The point defect Li_Si in trigonal TaSi2 (space group P3212, No. 153) (1 in every 18 substituted) was studied in MACE-MPA-0 (machine-learned potential), where its energy of substitution equals 1.07 eV.

The point defect Ca_La (6-fold site) in tetragonal Al2La3 (space group P4/mbm, No. 127) (1 in every 18 substituted) was studied in SCAN+rVV10 (remark: doubtful: it includes the strain energy of another functional's geometry), where its energy of substitution equals 0.38 eV.

Within r2SCAN+SOC, the point defect Sn_Al in tetragonal AlNb2Zr (space group P4/mmm, No. 123) (1 in every 8 substituted) is found to have an energy of substitution of -0.12 eV.

Within r2SCAN+rVV10, the point defect Mo_Si in β-Y2Si2O7 (space group C2/m, No. 12) (1 in every 6 substituted) is found to have an energy of substitution of 4.84 eV.